Simulation summary

1. (1 0 0)-oriented BCT-zinc oxide surface, 5.5-Å-thick slab: PBEsol ionization energy 5.41 eV; vs experimental value: ZnO (P63mc): ionisation energy = 8 eV (approximate)